{"compound": "the gas-phase ligand exchange TaCp(CO)4 + AlCl3 → TaCl(CO)4 + AlCpCl2", "method": "PW6B95-D3(BJ)//ωB97X-D3(BJ)", "remark": "not checked against measurements", "transition-state enthalpy at 298 K (relative to the separated reactants, singlet path, step 1 of 2) [kJ/mol]": 55.8}
{"compound": "La2O3(0001) (hexagonal phase, clean surface)", "system": "O atom (bonded to C, and to 2 La of the surface) of intact adsorbed HCOOH, coverage 0.83 per nm²", "method": "PBEsol ΔSCF on r2SCAN+rVV10 geometries", "remark": "its lab check passed, but had no case like this; at best metastable, as a reacted form is lower; a bond of the surface opens; a little less sure, as it converged slowly", "core-level O 1s binding energy (from the vacuum level of the adsorbate-free surface, calibrated to one measured line) [eV]": 535.28}
{"compound": "clean Si(100)-p(2×2) (buckled dimers) + 13.5 F/nm²", "system": "one impact of a neutral 50 eV Ar atom, incident at 55° from the normal, on a line that passes 1.98 Å from F 1.0 Å above the top and 0.81 Å from F 0.9 Å above the top, slab at 0 K, depths below the host's highest atom, negative above it", "method": "r2SCAN molecular dynamics", "remark": "one trajectory, not a mean", "gain in potential energy (at 0.8 fs) [eV]": -0.01, "gain in potential energy (at 5 fs) [eV]": 0.06, "gain in potential energy (at 9.2 fs) [eV]": 0.38, "gain in potential energy (at 13.4 fs) [eV]": 1.08, "gain in potential energy (at 17.7 fs) [eV]": 1.29, "gain in potential energy (at 21.9 fs) [eV]": 1.23}
{"compound": "amorphous mixed oxide of indium, gallium and zinc in the atomic proportions 2:1:1", "system": "O atom (bonded to 3 In and 1 Zn at 1.95 to 2.22 Å), defect-free, quenched sample 8", "method": "r2SCAN with semicore states", "remark": "such values missed their lab check; a learned potential made the glass", "quadrupole coupling C_Q of ¹⁷O [MHz]": -2.99}
{"compound": "hydroxyl-covered monoclinic ZrO2(-111) with a bridging OH density of 4.5 × 10¹⁴ cm⁻²", "system": "surface Zr atom (bonded to 6 O, and to O of the adsorbate; 1.2 Å below the adsorbate-free surface's top heavy atom) beside adsorbed atomic O, coverage 0.75 per nm²", "method": "PBEsol ΔSCF on r2SCAN+rVV10 geometries", "remark": "its lab check passed, but had no case like this; a bond of the surface opens; less sure for a transition metal in a compound", "core-level Zr 3d5/2 binding-energy shift (relative to the substrate's own line) [eV]": 0.48}
{"compound": "bare GaN(10-10)", "system": "band of the antisymmetric deformation of CH3 bonded to N (mixed with the umbrella of CH3 bonded to N; 17 modes per cell) at the reacting site after the step Hf(NMe2)4 → Hf(NMe2)3* + NMe2*, 1.0 nm² cell", "method": "PBEsol", "remark": "not checked against measurements; the product may have lower forms", "infrared intensity (per cell, field normal to the surface) [km/mol]": 22}
{"compound": "a free-standing (110) film of 8 cation layers cut from cubic (fluorite, Fm-3m) CeO2", "system": "with 2 HCl taken up on each face per 42 Å² cell", "method": "r2SCAN+rVV10", "remark": "not checked against measurements; sensitive to the arrangement of H", "mean cation Bader charge in cation layer 7 (counted from the face with the higher vacuum level) [e]": 2.38, "mean cation Bader charge in cation layer 8 (counted from the face with the higher vacuum level) [e]": 2.35}
{"compound": "clean Al(100) + 6.3 O/nm²", "system": "recoil ejection of O from the surface, kick along the outward normal to the O atom, which has 3 O-Al bonds to the surface and is outermost, 1.27 nm² cell at 0 K, one trajectory after a recoil of 11.14 eV", "method": "r2SCAN molecular dynamics", "force pulling the O back (at 53.33 fs) [eV/Å]": 0.41, "force pulling the O back (at 66.39 fs) [eV/Å]": 0.21}
{"compound": "elementary step Rh(acac)(CO)2* → Rh(CH3C(O)CHC(CH2)O)(CO)2* + H* on C2H5-precovered Rh(111) (5.1 C2H5/nm²)", "system": "1.57 nm² cell, acac: acetylacetonate", "method": "harmonic transition-state theory on rev-vdW-DF2", "remark": "this method missed its lab check on clean surfaces' barriers; the barrier may be too high, as the path starts above the reactants' lowest state; may be too fast, as any rise to the separated fragments isn't counted", "log10 of the forward rate constant in s⁻¹ (200 °C)": -10.0, "log10 of the forward rate constant in s⁻¹ (300 °C)": -6.1, "log10 of the forward rate constant in s⁻¹ (400 °C)": -3.4, "log10 of the reaction probability per collision from the gas (300 °C, if the layer doesn't block it)": -11.7}
{"compound": "amorphous InGaO_x (In/Ga = 1/2)", "system": "In atom (bonded to 6 O; to 5 O without the defect; 3.89 Å from the defect) at an O vacancy (charge +2; the missing O was bonded to 3 In and 1 Ga; nearest metals In at 2.3 Å, In at 2.3 Å, Ga at 2.5 Å, In at 2.9 Å and Ga at 3.6 Å)", "method": "r²SCAN", "remark": "not checked against measurements; a learned potential made the glass; includes a lasting rearrangement of the glass; without the cell's charged background, about 0.2 eV higher per unit of positive charge; with the core hole its sign may differ", "initial-state In 1s binding-energy shift (relative to its element's mean in the defect-free film) [eV]": 0.22, "initial-state In 1s binding-energy shift (relative to the same atom without the defect) [eV]": 0.16}
{"compound": "MoP (molybdenum phosphide)", "space_group": "P-6m2, No. 187", "system": "Mg(Mo) defect", "method": "PBEsol on r2SCAN geometries", "remark": "not checked against measurements", "solution energy (against bulk Mg and bulk Mo) [eV]": 1.77}
{"compound": "RuCp2 adsorbed on TiN(111), with a full layer of F in the places of the next N", "system": "coverage 1.08 per nm², intact", "method": "r2SCAN+rVV10", "remark": "an idealized termination", "shortest nonbonded distance from adsorbate H to surface Ti [Å]": 3.39}
{"compound": "amorphous mixed oxide of indium, gallium and zinc in the atomic proportions 1:3:6", "system": "O atom (bonded to 1 Ga and 2 Zn; 3.72 Å from the defect) at interstitial H (charge +1; as a hydroxyl; nearest metals Ga at 2.4 Å, Ga at 2.5 Å, Zn at 2.6 Å, Zn at 2.7 Å and Ga at 2.9 Å)", "method": "HSE06 on r2SCAN geometries", "remark": "such values missed their lab check; a learned potential made the glass; the sign means little, as η is near 1", "quadrupole coupling C_Q of ¹⁷O [MHz]": -5.17}
{"compound": "amorphous InGaZnO4", "system": "Ga atom (with a share of the trapped electrons; neighbours O at 1.83, 1.86 and 1.87 Å; nearest metal In at 2.75 Å; 1.43 Å from the defect) at an O vacancy with one H 4.0 Å away (charge -1; as H on metal; the missing O was bonded to 1 In, 1 Ga and 1 Zn; the metals nearest to the vacant site are Ga at 1.4 Å, In at 1.7 Å, Zn at 2.2 Å, Zn at 3.3 Å and In at 3.5 Å)", "method": "r²SCAN", "remark": "not checked against measurements; a learned potential made the glass; metals trap two of the electrons, and in HSE06 such forms are almost never as stable as charge +1; without the cell's charged background, about 0.2 eV higher per unit of positive charge; with the core hole its sign may differ", "initial-state Ga 1s binding-energy shift (relative to its element's mean in the defect-free film) [eV]": 0.04, "initial-state Ga 1s binding-energy shift (relative to the same atom without the defect) [eV]": 0.49}
{"compound": "aqueous cleavage of the Ti-N bond of Ti(NH2)3-NHTi(NH2)3 (a cluster model of a nitrogen-rich nitride of Ti) by H3PO4", "system": "3 further explicit waters, etchant at 1 mol/L, a path on which the metal first binds the new group", "method": "ωB97M-V/SMD//B3LYP-D4", "remark": "this method missed its lab check; the metal has fewer neighbors than in many solids, so may react far more easily than its film; the metal may hold too few waters; ωB97M-V's barriers on metals are below measured ones; forms with a further bridge, which can be much lower, were left out", "gas-phase electronic part of the Gibbs energy barrier at 25 °C [kJ/mol]": -38.0, "continuum solvation part of the Gibbs energy barrier at 25 °C [kJ/mol]": 99.6, "thermal enthalpy part of the Gibbs energy barrier at 25 °C [kJ/mol]": -1.1, "entropic (-TΔS) part of the Gibbs energy barrier at 25 °C [kJ/mol]": 2.4}
{"compound": "reactant complex of the gas-phase oxidative addition Rh(EtCp)(CO) + HF → RhH(EtCp)F(CO)", "system": "singlet", "method": "ωB97X-D3(BJ)", "entropy at 298 K and 1 bar relative to the separated reactants [J/(mol K)]": -120.3, "total Hirshfeld charge on the first reactant's atoms [e]": -0.11}